DFT results

rhombohedral BBr$_{3}$Ca$_{3}$N$_{2}$ (R32, rhombohedral) by r²SCAN -> CBM effective mass 0.40 m₀
CdMnTe2 (Cm), +1.5% biaxial strain in the (001) plane, other dimensions held by PBEsol -> CBM effective mass 1.27 m₀